Computed values

## Ge5Si9 [C2], +0.8% biaxial strain parallel to (001)
r2SCAN results
computed direct band gap: 1.077 eV